Formula & Space group & Theory & L* (CIELAB colour) & Redness (a*) & CIELAB b* & Metric chroma C*ab \\
\hline
SnAgLu & P-62m & r2SCAN & 77 & -3 & 0.00 & 3 \\
Zn2V5C3 & R-3m & r2SCAN & 78 & 0.00 & 3 & 3 \\
AuPdRh2Mg4 & R-3m & r2SCAN & 81 & 1 & 9 & 9 \\
La2Pd2In & P4/mbm & r2SCAN & 74 & 3 & 3 & 4 \\
InPdRhTi & F-43m & r2SCAN & 73 & 6 & -6 & 8 \\
SnNb4B2P & P-6m2 & r2SCAN & 77 & 2 & 3 & 4 \\
Sn2Ti5N3 & R-3m & r2SCAN & 80 & -3 & 6 & 7 \\
Y2PCl2 & P-3m1 & r²SCAN+rVV10 & 51 & -9 & -12 & 15 \\
Ti2Pu2O5S2 & I4/mmm & r2SCAN & 50 & -2 & -3 & 3 \\
TaSn2Se6 & C2/m & r²SCAN+rVV10 & 65 & 5 & 3 & 6 \\
Ru2CaBaSi2 & P4mm & r2SCAN & 69 & -3 & 2 & 4 \\
SnAgSr2 & Fm-3m & r2SCAN & 73 & 8 & -12 & 14 \\
AgBaSe2 & P4/mmm & r²SCAN+rVV10 & 66 & 13 & 44 & 46 \\
In6Pd4Sr & I-42m & r2SCAN & 82 & -3 & 1 & 3 \\
trinickel tetraselenide & R-3m & r²SCAN+rVV10 & 84 & 1 & 8 & 8 \\
RhIrPt6 & P4/mmm & r2SCAN & 90 & 0.00 & 2 & 2 \\
Ti3SnO & Pm-3m & r2SCAN & 80 & -1 & 13 & 13 \\
PdNiY4 & C2/c & r2SCAN & 75 & 2 & 2 & 3 \\
GaNi3Y2Si4 & P-4m2 & r2SCAN & 75 & -2 & 1 & 3 \\
Ti4Zr & I4/m & r2SCAN & 79 & 1 & 2 & 3 \\
La8Zn2In & C2/m & r2SCAN & 85 & -1 & 1 & 2 \\
AlCuPt2Sr & I-4m2 & r2SCAN & 77 & 0.00 & 3 & 3 \\
C20H20F6O4PS12 & P-1 & r²SCAN+rVV10 & 39 & 0.00 & -7 & 7 \\
Mg6AlO8 & Fm-3m & r2SCAN & 10 & 8 & -9 & 12 \\